Calculated properties

With PET-MAD-S 1.6 (machine-learned potential), we obtain for YAsS in Pnma an energy of formation of -1.8 eV/atom.
With r2SCAN, we obtain for the (100) surface of TaWAu in P4/nmm (6.6 Å film) a surface energy of 2.6 J/m2.
Calculations on Pd<sub>8</sub>SbSe<sub>2</sub> in C2/m with vdW-DF2 yield a density of states within about 0.4 eV of the Fermi level of 0.533 states/eV per atom.
With rev-vdW-DF2, we obtain for TiPt<sub>3</sub>S<sub>3</sub>Te<sub>4</sub>Se in Cm a theoretical band gap of 0.0 eV.
With r²SCAN+D3(BJ), we obtain for Zr<sub>6</sub>CN<sub>2</sub> in P-31m a density of states within about 0.4 eV of the Fermi level of 0.748 states/eV per atom.
With HSE06, we obtain for the (11-20) surface of MgZn<sub>4</sub>S<sub>3</sub>Te<sub>2</sub> in R3m (6.0 Å film) a surface energy of 0.3 J/m2.
Calculations on a (001)-oriented slab of BiF<sub>2</sub>Cl (about 14 Å thick (on the ordered crystal's own axes), with Br for the outermost F) with LDA yield an ionization energy of 7.6 eV.
With r2SCAN, we obtain for Be<sub>2</sub>Si<sub>2</sub>NAs<sub>3</sub> in C2 a volume of 16 Å³/atom.
With r2SCAN, we obtain for the (010) surface of Ca<sub>6</sub>O<sub>5</sub>F in C2/m (5.1 Å film) a mean distance to the nearest neighbour of 2.349 Å, a distance between the film's outermost nuclei of 3.494 Å and a shortest distance between two atoms of 2.303 Å.
With PBEsol, we obtain for a Ge atom occupying a Si lattice site in LaAuZn<sub>2</sub>Si in C2 (1 in 5) a density of states within about 0.4 eV of the Fermi level of 0.369 states/eV per atom.
Calculations on a neutral Pd antisite on the Ga site in ScPd<sub>2</sub>AgGa<sub>2</sub> in P-3m1 (36-atom cell, from the pure elements) with r²SCAN+SOC yield a defect formation energy of 0.2 eV.
With optB88-vdW, we obtain for S substituting for Se in CsCuZnSe2 in Cmme (12.5% S) a theoretical widest gap near the Fermi level of 1.816 eV and a theoretical gap between filled and empty levels of 1.816 eV.
Calculations on CrFe<sub>2</sub>Al in P4/mmm with rev-vdW-DF2 yield a net moment of 0.0 μB/atom. Experimentally, CrFe2Al (L2_1, Fm-3m) has a saturation moment per atom of 0.417 μB.
Calculations on the (101) surface of RhGa4 in P-421c (7.9 Å film) with PBEsol (remark: doubtful: the cells may differ in a second way, such as a distortion that only some of them made, so their differences needn't come from the stated change) yield a surface energy of 0.6 J/m2.
With MACE-MPA-0 (machine-learned potential), we obtain for a Se atom occupying an O lattice site (site 1 of 3) in ZnSiO<sub>3</sub> (zinc metasilicate) in Ibam (1 in 24) a substitution energy of 3.6 eV.
With N12, we obtain for Nb substituting for V in Sc2VNi9 in P4/mmm (1 in 4) a density of states within about 0.4 eV of the Fermi level of 0.630 states/eV per atom.
With PBEsol, we obtain for Cu<sub>4</sub>Al<sub>4</sub>TeSe<sub>3</sub>S<sub>4</sub> in P1 a mean electron mass of 0.17 m_e.
Calculations on Nb<sub>4</sub>Mo<sub>2</sub>SiGe<sub>3</sub> in Amm2 with SCAN yield a density of states within about 0.4 eV of the Fermi level of 0.590 states/eV per atom.
With r²SCAN+SOC, we obtain for Ir5RhPt2Al8 in Fmmm (remark: doubtful: it includes the strain energy of another functional's geometry) an energy of formation of -1.0 eV/atom.
Calculations on a P atom occupying a Se lattice site in MgCdZn<sub>2</sub>Se<sub>4</sub> in I-42m (1 in 16) with HSE06 yield a theoretical widest gap near the Fermi level of 2.078 eV and a theoretical gap between filled and empty levels of 0.000 eV.
With HSE06, we obtain for the (11-20) surface of Sr<sub>2</sub>NH (strontium nitride hydride) in R-3m (13.2 Å film) an ionization energy of 2.8 eV.
With HSE06, we obtain for the (100) surface of PdAu4In in C2/m (13.0 Å film) (remark: doubtful: it includes the strain energy of another functional's geometry) a surface energy of 1.0 J/m2.
With PET-OMat-S (machine-learned potential), we obtain for a neutral Se antisite on the S site in Pb<sub>2</sub>SSe in P4/nmm (32-atom cell, from the pure elements) a defect formation energy of 0.0 eV.
Calculations on the (11-20) surface of MgCd<sub>2</sub>ZnS<sub>4</sub> in R3m (4.0 Å film) with HISS yield a theoretical smallest direct gap of 3.724 eV.
Calculations on neutral interstitial La in La<sub>6</sub>ZrO<sub>12</sub> in R-3 (38-atom cell) with r2SCAN yield a largest shift of a host atom of 0.439 Å.
With r2SCAN, we obtain for the (100) surface of HfTi<sub>2</sub>N<sub>2</sub> in Immm (6.2 Å film) a density of states within about 0.2 eV of the Fermi level of 0.639 states/eV per atom.
Calculations on Zr<sub>3</sub>Hf<sub>3</sub>Ge<sub>2</sub>P in P-62m with PET-OMAD-S (machine-learned potential) yield a bulk modulus of 127 GPa.
With r2SCAN, we obtain for the (11-20) surface of LaIrSbO6 in P312 (7.9 Å film) a work function of 5.3 eV.
Calculations on GaAl<sub>2</sub>In<sub>2</sub>BP<sub>6</sub> in Cm with HSE06 yield a mean distance from Al to its 4 nearest neighbours of 2.358 Å and a mean distance from In to its 4 nearest neighbours of 2.521 Å.
Calculations on a neutral missing Se atom (next to 3 Sb) in a sheet of InSbSSe<sub>2</sub> (35-atom cell) with r²SCAN+D3(BJ) (remark: doubtful) yield an ionization energy of 5.4 eV.
With OFR2, we obtain for a Sb atom occupying a Se lattice site (site 3 of 5) in Hf<sub>4</sub>Se<sub>5</sub>Te<sub>3</sub> in P3m1 (1 in 15) (remark: doubtful: the average over energy may be far from the value at the Fermi level itself, and can even change the other way) a density of states within about 0.4 eV of the Fermi level of 0.226 states/eV per atom.
Calculations on the (110) surface of FeF<sub>2</sub> (iron difluoride) in C2/m (12.0 Å film) with HISS (remark: not the ground state) yield a net moment of 1.3 μB/atom.